willemite-II silicon nitride / PBEsol / energy relative to the P63/m phase: 84.05 meV per atom